Neutral interstitial argon in GeIO6Rb (P312, No. 149) (relative to the pure elements, supercell of 27 atoms) was studied in HSE06, where its defect formation energy equals 1.2 eV. The (100) facet of La3NiPt3 (Imm2, No. 44) (6.0 Å thick) was studied in PBEsol, where its computed band gap equals 0.0 eV. Within HSE06, the (110) facet of HfMoNiTi (P4mm, No. 99) (11.2 Å thick) (remark: doubtful: it includes the strain energy of another functional's geometry) is found to have a surface energy of 2.2 J/m2. Within PBEsol, the (100) facet of Mg3Se4Sn (I-42m, No. 121) (9.2 Å thick) is found to have a surface energy of 0.8 J/m2.